Computed values

amorphous SiO2 with 4.1 OH per nm², reaction OH* + pyrrole → NC4H4* + H2O, 1.45 nm² cell
functional: r²SCAN+rVV10
remark: this method missed its lab check on barriers; an approximate top, which may be no true saddle; one patch of a glass that a learned potential made; the slab has a lower form
transition-state energy referenced to the reactants at infinite separation: 0.81 eV

clean Mo(110) surface, reaction Mo(CO)6 → Mo(CO)5* + CO* at a full inhibitor layer of butanal (bound by butanal → C4H7O* + ½ H2; 5.9 per nm²), less one molecule per cell,, 1.54 nm² of surface per supercell
functional: optB88-vdW//r²SCAN+rVV10
remark: not checked against measurements
transition-state energy referenced to the reactants at infinite separation: 1.34 eV
activation barrier from the adsorbed state: 1.90 eV
ΔE‡ shift of the TS level by the inhibitor (inhibited − uninhibited, best site on each): 5.66 eV
ΔE_rxn (separated reactants → adsorbed products): -0.51 eV

clean Cu(111) surface, reaction HfCp(NMe2)3 → C11H22HfN3* + H* (by C-H scission; HfCp(NMe2)3 = (cyclopentadienyl)tris(dimethylamido)hafnium) at a full inhibitor layer of aniline (bound by aniline → C6H6N* + ½ H2; 5.4 per nm²), less one molecule per cell,, 1.48 nm² of surface per supercell
functional: rev-vdW-DF2//r²SCAN+rVV10
remark: not checked against measurements; an unconfirmed saddle
transition-state energy referenced to the reactants at infinite separation: 1.97 eV
activation barrier from the adsorbed state: 2.53 eV
ΔE‡ shift of the TS level by the inhibitor (inhibited − uninhibited, best site on each): 2.31 eV

bare W(110), reaction Ta(NMe2)5 → Ta(NMe2)4* + NMe2* (Ta(NMe2)5 = pentakis(dimethylamido)tantalum) at a full inhibitor layer of aniline (bound by aniline → C6H6N* + ½ H2; 2.0 per nm²), less one molecule per cell,, 1.48 nm² cell
functional: rev-vdW-DF2//r²SCAN+rVV10
remark: not checked against measurements; a lower path may exist
transition-state energy referenced to the reactants at infinite separation: -0.15 eV
activation barrier from the adsorbed state: 0.87 eV
ΔE‡ shift of the TS level by the inhibitor (inhibited − uninhibited, best site on each): 1.88 eV

a-Si3N4 with an areal density of 4.3 per nm² for NH2 and 4.3 per nm² for NH, reaction Ru(tmm)(CO)3 → Ru(tmm)(CO)2* + CO (Ru(tmm)(CO)3 = tricarbonyl(trimethylenemethane)ruthenium) at a full inhibitor layer of hexafluoroacetylacetone (enol) (bound by Hhfac + NH2* → C5HO2F6* + NH3; 1.7 per nm²), less one molecule per cell,, 1.16 nm² of surface per supercell
functional: ωB97M-V//r²SCAN+rVV10
remark: not checked against measurements; an unconfirmed saddle; its edge-sharing tetrahedra may be unusually reactive; one patch of a glass that a learned potential made; the slab has a lower form
transition-state energy referenced to the reactants at infinite separation: 0.99 eV
activation barrier from the adsorbed state: 1.82 eV
ΔE‡ shift of the TS level by the inhibitor (inhibited − uninhibited, best site on each): 0.14 eV

OH-covered Cu2O(100) (5.6 bridging OH per nm²), a model for native Cu oxide, reaction O-H* + Ru(cymene)(chd) → O-Ru(cymene)(chd·H)* (Ru(cymene)(chd) = (1,3-cyclohexadiene)(p-cymene)ruthenium), 1.43 nm² of surface per supercell
functional: rev-vdW-DF2//r²SCAN+rVV10
remark: r2SCAN+rVV10 missed its lab check on barriers; a lower path may exist
transition-state energy referenced to the reactants at infinite separation: 0.32 eV

a-Al2O3 with a surface OH coverage of 7.2 per nm², reaction [C5H9O2]* + MoO2Cl2 → Cl* + [C5H9O2]MoO2Cl* at a full inhibitor layer of pivalic acid (bound by tBuCOOH + OH* → C5H9O2* + H2O; 3.6 per nm²), 1.11 nm² of surface per supercell
functional: rev-vdW-DF2//r²SCAN+rVV10
remark: not checked against measurements; a higher saddle may lie on the way; an unconfirmed saddle; one patch of a glass that a learned potential made; the slab has a lower form
transition-state energy referenced to the reactants at infinite separation: 2.09 eV
activation barrier from the adsorbed state: 2.36 eV

a-TiO2 with a surface OH coverage of 4.1 per nm², reaction O-H* + Ru(EtCp)2 → O-Ru(EtCp)* + EtCpH (Ru(EtCp)2 = bis(ethylcyclopentadienyl)ruthenium) at a full inhibitor layer of bis(dimethylamino)dimethylsilane (bound by SiMe2(NMe2)2 + H* → SiC4H12N* + C2H7N; 2.0 per nm²), less one molecule per cell,, 1.46 nm² of surface per supercell
functional: rev-vdW-DF2//r²SCAN+rVV10
remark: not checked against measurements; from a constrained structure, not a true saddle; one patch of a glass that a learned potential made
transition-state energy referenced to the reactants at infinite separation: 0.29 eV
activation barrier from the adsorbed state: 1.19 eV
ΔE‡ shift of the TS level by the inhibitor (inhibited − uninhibited, best site on each): -0.17 eV

bare C54 TiSi2(001) surface, reaction HfCl4 → HfCl3* + Cl* at a full inhibitor layer of acetylacetone (enol) (bound by Hacac → C5H7O2* + H*; 2.6 per nm²), 1.57 nm² of surface per supercell
functional: rev-vdW-DF2//r²SCAN+rVV10
remark: not checked against measurements; an unconfirmed saddle; other bonds change too; the inhibitors move aside, over an unknown barrier; the slab has a lower form
transition-state energy referenced to the reactants at infinite separation: 0.56 eV
activation barrier from the adsorbed state: 0.92 eV
ΔE‡ shift of the TS level by the inhibitor (inhibited − uninhibited, best site on each): 3.78 eV

clean Ru(0001) surface, reaction Hf(OtBu)4 → Hf(OtBu)3* + OtBu* (Hf(OtBu)4 = tetrakis(tert-butoxo)hafnium) at a full inhibitor layer of (dimethylamino)trimethylsilane (bound by SiMe3(NMe2) → SiC5H14N* + ½ H2; 1.9 per nm²), less one molecule per cell,, 1.57 nm² of surface per supercell
functional: r²SCAN+rVV10
remark: not checked against measurements; an unconfirmed saddle
transition-state energy referenced to the reactants at infinite separation: 0.00 eV
activation barrier from the adsorbed state: 1.24 eV
ΔE‡ shift of the TS level by the inhibitor (inhibited − uninhibited, best site on each): 2.45 eV

amorphous HfO2 with 6.7 OH per nm², reaction [C2H5O]* + MoO2Cl2 → Cl* + [C2H5O]MoO2Cl at a full inhibitor layer of ethanol (bound by EtOH + OH* → C2H5O* + H2O; 5.9 per nm²), 1.19 nm² cell
functional: rev-vdW-DF2//r²SCAN+rVV10
remark: not checked against measurements; from a constrained structure, not a true saddle; one patch of a glass that a learned potential made; the constraint may raise the top
transition-state energy referenced to the reactants at infinite separation: 0.06 eV
activation barrier from the adsorbed state: 0.52 eV

phosphosilicate glass with one P to eight Si (modelled as Si32P4O74), reaction P-O + NH3 → P-NH2 + H-O of one molecule with one P-O bond, mean over 3 typical bonds
functional: rev-vdW-DF2 on r²SCAN+rVV10 geometries
remark: barely checked against measurements; the glass is a bond-switching model; probably about 0.2 eV too low, to judge by coupled cluster on molecules; at some sites a higher saddle may lie on the way; at some sites the H passes by way of another atom
energy of the activated complex relative to the free gas and the bare glass: 1.41 eV

bare TiN(100) slab, reaction Mo(C6H6)2 → C12H11Mo* + H* (by C-H scission, on the surface's metal atoms) at a full inhibitor layer of acetylacetone (enol) (bound by Hacac → C5H7O2* + ½ H2; 3.4 per nm²), less one molecule per cell,, 1.78 nm² of surface per supercell
functional: r²SCAN+rVV10
remark: not checked against measurements; a structure isn't fully relaxed; from a constrained structure, not a true saddle
transition-state energy referenced to the reactants at infinite separation: 2.51 eV
ΔE‡ shift of the TS level by the inhibitor (inhibited − uninhibited, best site on each): 2.18 eV

w-CoO(0001) with a bridging OH density of 5.7 × 10¹⁴ cm⁻² (Co native oxide model), reaction [C2H3O2]* + HfCl4 → Cl* + [C2H3O2]HfCl3* at a full inhibitor layer of acetic acid (bound by AcOH + OH* → C2H3O2* + H2O; 5.7 per nm²), 1.40 nm² of surface per supercell
functional: rev-vdW-DF2//r²SCAN+rVV10
remark: not checked against measurements; a higher saddle may lie on the way; an unconfirmed saddle; this method nearly closes the oxide's gap
transition-state energy referenced to the reactants at infinite separation: 0.08 eV
activation barrier from the adsorbed state: 0.35 eV

amorphous HfSiO4, reaction Si-O + H2 → Si-H + H-O of one molecule with one Si-O bond, at one 1.65 Å bond picked as typical, with the attacked Si bonded to 4 O, and the leaving O to 1 Si and 2 Hf at angles of 95° and 127° to the bond
functional: r²SCAN on r²SCAN+rVV10 geometries
remark: barely checked against measurements; a learned potential made the glass; other bonds change too; probably about 0.2 eV too low, to judge by coupled cluster on molecules; the search is unsure in glasses with a metal; a higher saddle may lie on the way
energy of the activated complex relative to the free gas and the bare glass: 2.70 eV
E_TS − E(lowest state of the molecule beside the bond): 2.67 eV

a-Ta2O5 with a surface OH coverage of 4.7 per nm², reaction [C6H6N]* + MoCl5 → Cl* + [C6H6N]MoCl4 at a full inhibitor layer of aniline (bound by aniline + OH* → C6H6N* + H2O; 3.9 per nm²), less one molecule per cell,, 1.27 nm² of surface per supercell
functional: optB88-vdW//r²SCAN+rVV10
remark: not checked against measurements; an unconfirmed saddle; one patch of a glass that a learned potential made; the slab has a lower form
transition-state energy referenced to the reactants at infinite separation: -0.47 eV